DFT results

compound	case	theory	shortest bond length Rh-Rh [Å]	longest bond length Rh-Rh [Å]	shortest bond length Rh-C (to the adsorbate) [Å]	longest bond length Rh-C (to the adsorbate) [Å]
bare Rh(111) surface	surface Rh atom (bonded to 9 Rh, and to 2 C of the adsorbate; 0.2 Å above the adsorbate-free surface's top heavy atom) beside intact adsorbed CpH, surface concentration Γ = 1.01 nm⁻²	r2SCAN+rVV10	2.66	2.79	2.13	2.24